First-principles data

With r²SCAN, we obtain for YNi$_{4}$In$_{8}$ (I4/mmm) an E$_{f}$ of -0.21 eV per atom.